the gas-phase reaction TiPh(NMe2)3 → Ti(NMe2)3 + Ph was studied in a collision-limit estimate on CCSD(T)//PBE0-D3(BJ) (remark: not checked against measurements), where its log10 of an upper bound on the high-pressure rate constant in s⁻¹ (200 °C) equals -18.0, its log10 of an upper bound on the high-pressure rate constant in s⁻¹ (300 °C) equals -11.4 and its log10 of an upper bound on the high-pressure rate constant in s⁻¹ (400 °C) equals -6.9.
Within DFT (PBEsol), a 6-atom Rh cluster on α-cristobalite SiO2(101) with 4.9 Cl per nm² (lowest form found, unreacted with the surface) (remark: the same calculation in r2SCAN+rVV10 missed its lab check; may include a change of the surface itself; an atom lies within the surface; rests on an intact structure that is metastable against reacting with the surface) is found to have a binding energy per atom against isolated adatoms (positive if bound) of 1.75 eV, an energy to detach one atom as an isolated adatom of 2.49 eV, an energy per atom relative to the bulk metal of 2.66 eV, a binding energy per atom against free atoms (positive if bound) of 4.01 eV, an energy to split into adsorbed clusters of 4 and 2 atoms of 4.24 eV and an energy to split into adsorbed clusters of 3 and 3 atoms of 6.20 eV.
S substituting for Si at the (131) twin boundary in C54 TiSi2 (coverage of 1.37 solute atoms per nm², with c the longest axis and a the shortest) was studied in LAK + Landauer transport (remark: the same calculation in r2SCAN missed its lab check on pure metals' clean boundaries; may not be converged), where its specific resistance added to the clean boundary's equals 0.22 fΩ m², its specific resistance equals 2.13 fΩ m², its mean electron reflection probability equals 57.2 % and its Landauer conductance per area equals 0.2687 ×10¹⁵ S/m².
Within r2SCAN meta-GGA, an In atom (neighbours O at 2.16, 2.17, 2.19 and 2.28 Å; H at 1.76 Å; nearest metal Zn at 3.07 Å; 1.76 Å from the defect) at interstitial H (charge -1; as H on metal; nearest metals In at 1.8 Å, Zn at 2.1 Å, In at 2.8 Å, Ga at 3.1 Å and Zn at 3.3 Å) in amorphous InGaZnO4 (cooled at 270 K/ps) (remark: such values missed their lab check, which had only other elements; a learned potential made the glass; usually not the lowest form at this charge; includes a lasting rearrangement of the glass) is found to have a quadrupole coupling C_Q of ¹¹⁵In of -352 MHz and a field-gradient asymmetry η of 0.70.
Within transition-state theory on r²SCAN+rVV10, the reaction GeH4(g) → GeH3* + H* (dissociative adsorption) at the two atoms of one dimer (bare Si and bare Si) on 2×1-reconstructed Si(001), otherwise Br-terminated (2.36 nm² simulation cell) (remark: this method missed its lab check on barriers) is found to have a log10 of the rate of crossing the barrier in s⁻¹ (from the gas at 1 Torr, per free site, 600 °C) of 4.4, a log10 of the rate of crossing the barrier in s⁻¹ (from the gas at 1 Torr, per free site, 800 °C) of 4.1, a log10 of the rate of crossing the barrier in s⁻¹ (from the gas at 1 Torr, per free site, 1000 °C) of 4.0, a log10 of the rate constant of crossing the barrier in s⁻¹ (from the adsorbed state, 400 °C) of 10.7, a log10 of the rate constant of crossing the barrier in s⁻¹ (from the adsorbed state, 600 °C) of 11.1 and a log10 of the rate constant of crossing the barrier in s⁻¹ (from the adsorbed state, 800 °C) of 11.3.
A Se atom (bonded to 2 H, and to Ni of the surface) of intact adsorbed H2Se on pristine NiAl(110) (1.08 nm⁻² coverage) was studied in PBEsol ΔSCF on r²SCAN+rVV10 geometries (remark: not checked against measurements; at best metastable, as a reacted form is lower), where its core-level Se 3d5/2 binding-energy shift (relative to Se bonded to 2 H in gaseous H2Se, after adding the adsorbate-free surface's work function) equals -1.48 eV.
TaCl4 on Al-terminated Al3Ta(110) was studied in r²SCAN+rVV10//rev-vdW-DF2 (remark: the same calculation in rev-vdW-DF2 missed its lab check; the program warned about an electronic state), where its adsorption energy (negative if bound) equals -3.39 eV and its formation energy (against Ta(s), HCl(g) and H2(g)) equals -5.94 eV.
Within harmonic transition-state theory on rev-vdW-DF2, the surface reaction H2(ads) + Cl(ads) → HCl(ads) + H(ads) on Mo(110) bearing 8.9 preadsorbed Cl per nm² (periodic surface cell of 1.12 square nanometres) (remark: this method missed its lab check on clean surfaces' barriers; the barrier may be too high, as the path starts above the reactants' lowest state; the layer rearranges into a higher form than its reference, and a lower one may exist) is found to have a log10 of the forward rate constant in s⁻¹ (200 °C, per site at unit coverages) of -0.3, a log10 of the forward rate constant in s⁻¹ (300 °C, per site at unit coverages) of 1.3 and a log10 of the forward rate constant in s⁻¹ (400 °C, per site at unit coverages) of 2.4.
The Mg-C pair (Mg_Hf–C_O) in monoclinic HfO2 (lowest formation energy configuration for each q) was studied in HSE06 hybrid DFT (remark: not checked against measurements), where its change in formation energy at a hydrostatic volume change of -1.5% (charge +2, Fermi level at the valence band top) equals 20 meV, its change in formation energy at a hydrostatic volume change of +1.5% (charge +2, Fermi level at the valence band top) equals -52 meV, its change in formation energy at -2% biaxial strain in the (001) plane (charge +2, Fermi level at the valence band top) equals -58 meV, its change in formation energy at +2% biaxial strain in the (001) plane (charge +2, Fermi level at the valence band top) equals -163 meV, its change in formation energy at -1% strain under uniaxial stress along [100] (charge +2, Fermi level at the valence band top) equals -5 meV and its change in formation energy at +1% strain under uniaxial stress along [100] (charge +2, Fermi level at the valence band top) equals -4 meV.
Within RPBE, the [010](107) symmetric tilt grain boundary in C11b-type WSi2 (remark: not checked against measurements) is found to have a work of separation of 2.68 J/m².
A free-standing 1.47 nm diameter [100] nanowire of RuAl in Pm-3m (38 atoms per repeat, as Al19Ru19) was studied in RPBE on rescaled r²SCAN geometries (remark: this method missed its lab check on elements' work functions), where its work function equals 4.17 eV.
SiCl on Si-terminated TaSi2(10-12) was studied in optB88-vdW//rev-vdW-DF2 (remark: the same calculation in rev-vdW-DF2 missed its lab check), where its formation energy (against SiH4(g), HCl(g) and H2(g)) equals -1.46 eV.